Calculated properties

the aqueous conversion of [Ga(C6H4O2)(OH)(H2O)3] (octahedral, singlet, ligand bound by 2 phenolic O) to [Ga(C6H5O2)(OH)2(H2O)] (tetrahedral, singlet, ligand bound by 1 phenolic O, protonated at phenolic O), balanced by liquid water; ligand, in any protonation state: catecholate / ωB97M-V/SMD//B3LYP-D4 with no outer waters (remark: not checked against measurements) / standard Gibbs energy change at 25 °C 18.7 kJ/mol
reaction [SnCl(OH)4(H2O)]⁻ (octahedral, singlet) → [SnCl(OH)4]⁻ (trigonal bipyramidal, singlet) in water, balanced with H2O(l) / LC-ωPBE-D3(BJ)/SMD//B3LYP-D4 with no outer waters (remark: not checked against measurements) / standard Gibbs energy change at 25 °C -10.5 kJ/mol
aqueous conversion of [Ru(C6H5O7)(OH)(H2O)2]⁻ (octahedral, doublet, ligand bound by 1 alcohol O and 2 carboxyl O, protonated at carboxyl O) to [Ru(C6H5O7)(OH)(H2O)2]⁻ (octahedral, doublet, ligand bound by 1 alcohol OH and 2 carboxyl O, protonated at coordinated alcohol O), ligand, in any protonation state: citrate / PBE0-D3(BJ)/SMD//B3LYP-D4 with no outer waters (remark: not checked against measurements) / standard Gibbs energy change at 25 °C 11.3 kJ/mol
aqueous conversion of [Ti(C6H6NO6)(OH)(H2O)] (distorted octahedral, singlet, ligand bound by 1 amine N and 3 carboxyl O) to [Ti(C6H6NO6)(OH)(H2O)2] (pentagonal bipyramidal, singlet, ligand bound by 1 amine N and 3 carboxyl O), balanced by liquid water; ligand, in any protonation state: nitrilotriacetate / ωB97M-V/SMD//B3LYP-D4 with no outer waters (remark: not checked against measurements) / standard Gibbs energy change at 25 °C 19.7 kJ/mol
the aqueous conversion of [Zn(HO2)(H2O)5]⁺ (octahedral, singlet, ligand bound by 1 O, protonated at O) to [Zn(HO2)(H2O)4]⁺ (trigonal bipyramidal, singlet, ligand bound by 1 O, protonated at O), balanced by liquid water; ligand, in any protonation state: peroxide / PBE0-D3(BJ)/SMD//B3LYP-D4 with no outer waters (remark: not checked against measurements) / standard Gibbs energy change at 25 °C -3.1 kJ/mol
aqueous conversion of [In(C4H5NO4)(H2O)3]⁺ (octahedral, singlet, ligand bound by 1 amine N and 2 carboxyl O) to [In(C4H5NO4)(H2O)4]⁺ (capped trigonal prismatic, singlet, ligand bound by 1 amine N and 2 carboxyl O), balanced by liquid water; ligand, in any protonation state: L-aspartate / PBE0-D3(BJ)/SMD//B3LYP-D4 with no outer waters (remark: not checked against measurements) / standard Gibbs energy change at 25 °C 18.6 kJ/mol
the aqueous conversion of [MoO2(C4H4O5)(H2O)2] (octahedral, singlet, ligand bound by 1 alcohol O and 1 carboxyl O, protonated at carboxyl O) to [MoO2(C4H5O5)(OH)(H2O)] (octahedral, singlet, ligand bound by 1 alcohol OH and 1 carboxyl O, protonated at carboxyl O and coordinated alcohol O), balanced by liquid water; ligand, in any protonation state: L-malate / ωB97M-V/SMD//B3LYP-D4 with 12 explicit outer waters and a learned potential's vibrations (remark: not checked against measurements; unsure by about 10 kJ/mol) / standard Gibbs energy change at 25 °C 8.0 kJ/mol
aqueous conversion of [VOF3(OH)(H2O)]⁻ (distorted octahedral, singlet) to [VOF3(OH)]⁻ (square pyramidal, singlet), balanced with H2O(l) / LC-ωPBE-D3(BJ)/SMD//B3LYP-D4 with no outer waters (remark: not checked against measurements) / standard Gibbs energy change at 25 °C -12.5 kJ/mol
aqueous conversion of [Fe(C2H6O7P2)(H2O)4] (octahedral, quintet, ligand bound by 2 phosphoryl O, protonated at alcohol O and phosphoryl O ×2) to [Fe(C2H6O7P2)(H2O)5] (octahedral, quintet, ligand bound by 1 phosphoryl O, protonated at alcohol O and phosphoryl O ×2), balanced by liquid water; ligand, in any protonation state: 1-hydroxyethane-1,1-diphosphonate / ωB97M-V/SMD//B3LYP-D4 with 12 explicit outer waters and a learned potential's vibrations (remark: not checked against measurements; unsure by about 10 kJ/mol) / standard Gibbs energy change at 25 °C 33.0 kJ/mol
aqueous conversion of [Zr(H2PO4)(OH)(H2O)6]²⁺ (dodecahedral, singlet, ligand bound by 1 phosphoryl O, protonated at phosphoryl O ×2) to [Zr(H2PO4)(OH)(H2O)5]²⁺ (pentagonal bipyramidal, singlet, ligand bound by 1 phosphoryl O, protonated at phosphoryl O ×2), balanced by liquid water; ligand, in any protonation state: phosphate / PBE0-D3(BJ)/SMD//B3LYP-D4 with no outer waters (remark: not checked against measurements) / standard Gibbs energy change at 25 °C -3.7 kJ/mol
aqueous conversion of [HfF3(H2O)5]⁺ (dodecahedral, singlet) to [HfF3(H2O)3]⁺ (octahedral, singlet), balanced with H2O(l) / LC-ωPBE-D3(BJ)/SMD//B3LYP-D4 with no outer waters (remark: not checked against measurements; a structure keeps a stray imaginary mode) / standard Gibbs energy change at 25 °C -13.2 kJ/mol
the aqueous conversion of [In(C3H2O4)(OH)(H2O)3] (octahedral, singlet, ligand bound by 2 carboxyl O) to [In(C3H2O4)(OH)(H2O)4] (octahedral, singlet, ligand bound by 1 carboxyl O), balanced by liquid water; ligand, in any protonation state: malonate / PBE0-D3(BJ)/SMD//B3LYP-D4 with no outer waters (remark: not checked against measurements) / standard Gibbs energy change at 25 °C 28.2 kJ/mol
aqueous conversion of [Zn(CH4N2O)(H2O)5]²⁺ (octahedral, singlet, ligand bound by 1 carbonyl O) to [Zn(CH4N2O)(H2O)4]²⁺ (trigonal bipyramidal, singlet, ligand bound by 1 carbonyl O), balanced by liquid water; ligand, in any protonation state: urea / r²SCAN-D4/SMD//B3LYP-D4 with no outer waters (remark: not checked against measurements) / standard Gibbs energy change at 25 °C 15.8 kJ/mol
the aqueous conversion of [In(NH2OH)(OH)(H2O)4]²⁺ (octahedral, singlet, ligand bound by 1 O on N, protonated at amine N) to [In(NH2OH)(OH)(H2O)5]²⁺ (pentagonal bipyramidal, singlet, ligand bound by 1 amine N, protonated at O on N), balanced by liquid water; ligand, in any protonation state: hydroxylamine / r²SCAN-D4/SMD//B3LYP-D4 with no outer waters (remark: not checked against measurements) / standard Gibbs energy change at 25 °C 25.6 kJ/mol
aqueous conversion of [Ge(C3H3O4)(OH)3(H2O)] (trigonal bipyramidal, singlet, ligand bound by 1 carboxyl O, protonated at carboxyl O) to [Ge(C3H2O4)(OH)2(H2O)] (trigonal bipyramidal, singlet, ligand bound by 2 carboxyl O), balanced by liquid water; ligand, in any protonation state: malonate / ωB97M-V/SMD//B3LYP-D4 with 12 explicit outer waters and a learned potential's vibrations (remark: not checked against measurements; unsure by about 10 kJ/mol) / standard Gibbs energy change at 25 °C 15.0 kJ/mol
aqueous conversion of [Ru(C4H3O6)(H2O)3] (octahedral, doublet, ligand bound by 1 alcohol O and 2 carboxyl O, protonated at alcohol O) to [Ru(C4H3O6)(H2O)4] (octahedral, doublet, ligand bound by 1 alcohol O and 1 carboxyl O, protonated at alcohol O), balanced by liquid water; ligand, in any protonation state: L-tartrate / LC-ωPBE-D3(BJ)/SMD//B3LYP-D4 with no outer waters (remark: not checked against measurements) / standard Gibbs energy change at 25 °C 33.3 kJ/mol
aqueous conversion of [Ag(C3H4N2)(OH)] (linear, singlet, ligand bound by 1 ring N, protonated at ring N) to [Ag(C3H3N2)(H2O)] (linear, singlet, ligand bound by 1 ring N), balanced by liquid water; ligand, in any protonation state: pyrazole / ωB97M-V/SMD//B3LYP-D4 with no outer waters (remark: not checked against measurements) / standard Gibbs energy change at 25 °C 5.9 kJ/mol
the aqueous conversion of [Cd(C4H4O6)(H2O)5] (capped trigonal prismatic, singlet, ligand bound by 1 alcohol OH and 1 carboxyl O, protonated at alcohol O and coordinated alcohol O) to [Cd(C4H4O6)(H2O)3] (octahedral, singlet, ligand bound by 1 alcohol OH and 2 carboxyl O, protonated at alcohol O and coordinated alcohol O), balanced by liquid water; ligand, in any protonation state: L-tartrate / PBE0-D3(BJ)/SMD//B3LYP-D4 with no outer waters (remark: not checked against measurements) / standard Gibbs energy change at 25 °C -18.3 kJ/mol
aqueous conversion of [MnF5]²⁻ (square pyramidal, quintet) to [MnF5(H2O)]²⁻ (octahedral, quintet), balanced with H2O(l) / r²SCAN-D4/SMD//B3LYP-D4 with no outer waters (remark: not checked against measurements) / standard Gibbs energy change at 25 °C 7.8 kJ/mol
aqueous conversion of [FeF(OH)(H2O)4]⁺ (octahedral, sextet) to [FeF(OH)(H2O)3]⁺ (trigonal bipyramidal, sextet), balanced with H2O(l) / PBE0-D3(BJ)/SMD//B3LYP-D4 with no outer waters (remark: not checked against measurements) / standard Gibbs energy change at 25 °C 15.5 kJ/mol
aqueous conversion of [ZrCl(OH)3(H2O)2] (distorted octahedral, singlet) to [ZrCl(OH)3(H2O)3] (capped octahedral, singlet), balanced with H2O(l) / ωB97M-V/SMD//B3LYP-D4 with no outer waters (remark: not checked against measurements) / standard Gibbs energy change at 25 °C 27.9 kJ/mol
aqueous conversion of [Ta(C4H3O6)(OH)3]⁻ (distorted octahedral, singlet, ligand bound by 1 alcohol O and 2 carboxyl O, protonated at alcohol O) to [Ta(C4H3O6)(OH)3(H2O)]⁻ (octahedral, singlet, ligand bound by 1 alcohol O and 1 carboxyl O, protonated at alcohol O), balanced by liquid water; ligand, in any protonation state: L-tartrate / ωB97M-V/SMD//B3LYP-D4 with no outer waters (remark: not checked against measurements) / standard Gibbs energy change at 25 °C 21.2 kJ/mol
the aqueous conversion of [Cr(C2H6O7P2)(H2O)4]⁺ (octahedral, quartet, ligand bound by 2 phosphoryl O, protonated at alcohol O and phosphoryl O ×2) to [Cr(C2H6O7P2)(H2O)5]⁺ (octahedral, quartet, ligand bound by 1 phosphoryl O, protonated at alcohol O and phosphoryl O ×2), balanced by liquid water; ligand, in any protonation state: 1-hydroxyethane-1,1-diphosphonate / PBE0-D3(BJ)/SMD//B3LYP-D4 with no outer waters (remark: not checked against measurements) / standard Gibbs energy change at 25 °C 37.2 kJ/mol
aqueous conversion of [Pb(HO2)(H2O)5]⁺ (pentagonal pyramidal, singlet, ligand bound by 1 O, protonated at O) to [Pb(HO2)(H2O)3]⁺ (seesaw, singlet, ligand bound by 1 O, protonated at O), balanced by liquid water; ligand, in any protonation state: peroxide / ωB97M-V/SMD//B3LYP-D4 with 12 explicit outer waters and a learned potential's vibrations (remark: not checked against measurements; unsure by about 10 kJ/mol) / standard Gibbs energy change at 25 °C 0.0 kJ/mol
the aqueous conversion of [Hg(C6H5N3)(OH)(H2O)2]⁺ (distorted seesaw, singlet, ligand bound by 1 ring N, protonated at ring N) to [Hg(C6H5N3)(OH)]⁺ (linear, singlet, ligand bound by 1 ring N, protonated at ring N), balanced by liquid water; ligand, in any protonation state: benzotriazole / ωB97M-V/SMD//B3LYP-D4 with no outer waters (remark: not checked against measurements) / standard Gibbs energy change at 25 °C -11.8 kJ/mol
aqueous conversion of [CaCl(H2O)6]⁺ (pentagonal bipyramidal, singlet) to [CaCl(H2O)5]⁺ (octahedral, singlet), balanced with H2O(l) / ωB97M-V/SMD//B3LYP-D4 with 12 explicit outer waters and a learned potential's vibrations (remark: not checked against measurements; unsure by about 10 kJ/mol) / standard Gibbs energy change at 25 °C 10.0 kJ/mol
the aqueous conversion of [Sn(H3SiO4)(H2O)4]⁺ (roughly square pyramidal, singlet, ligand bound by 1 O, protonated at O ×3) to [Sn(H3SiO4)(H2O)3]⁺ (seesaw, singlet, ligand bound by 1 O, protonated at O ×3), balanced by liquid water; ligand, in any protonation state: silicate / PBE0-D3(BJ)/SMD//B3LYP-D4 with no outer waters (remark: not checked against measurements) / standard Gibbs energy change at 25 °C -10.5 kJ/mol
aqueous conversion of [RuO(H2O)5]²⁺ (octahedral, triplet) to [Ru(OH)2(H2O)4]²⁺ (octahedral, singlet), balanced with H2O(l) / LC-ωPBE-D3(BJ)/SMD//B3LYP-D4 with no outer waters (remark: not checked against measurements) / standard Gibbs energy change at 25 °C 29.3 kJ/mol
aqueous conversion of [YF5(H2O)]²⁻ (octahedral, singlet) to [YF5]²⁻ (trigonal bipyramidal, singlet), balanced with H2O(l) / LC-ωPBE-D3(BJ)/SMD//B3LYP-D4 with no outer waters (remark: not checked against measurements) / standard Gibbs energy change at 25 °C 0.0 kJ/mol
the aqueous conversion of [Hf(C2H3O2)(OH)(H2O)4]²⁺ (pentagonal bipyramidal, singlet, ligand bound by 2 carboxyl O) to [Hf(C2H3O2)(OH)(H2O)5]²⁺ (pentagonal bipyramidal, singlet, ligand bound by 1 carboxyl O), balanced by liquid water; ligand, in any protonation state: acetate / LC-ωPBE-D3(BJ)/SMD//B3LYP-D4 with no outer waters (remark: not checked against measurements) / standard Gibbs energy change at 25 °C 18.4 kJ/mol
aqueous conversion of [Ga(C2H2O2S)(H2O)4]⁺ (octahedral, singlet, ligand bound by 1 carboxyl O and 1 thiol S) to [Ga(C2H3O2S)(OH)(H2O)2]⁺ (trigonal bipyramidal, singlet, ligand bound by 1 carboxyl O and 1 thiol S, protonated at carboxyl O), balanced by liquid water; ligand, in any protonation state: thioglycolate / ωB97M-V/SMD//B3LYP-D4 with no outer waters (remark: not checked against measurements) / standard Gibbs energy change at 25 °C 7.8 kJ/mol
aqueous conversion of [Pb(C2H7NO)(H2O)4]²⁺ (distorted pentagonal pyramidal, singlet, ligand bound by 1 alcohol OH and 1 amine N, protonated at coordinated alcohol O) to [Pb(C2H7NO)(H2O)3]²⁺ (square pyramidal, singlet, ligand bound by 1 alcohol OH and 1 amine N, protonated at coordinated alcohol O), balanced by liquid water; ligand, in any protonation state: ethanolamine / PBE0-D3(BJ)/SMD//B3LYP-D4 with no outer waters (remark: not checked against measurements) / standard Gibbs energy change at 25 °C -4.3 kJ/mol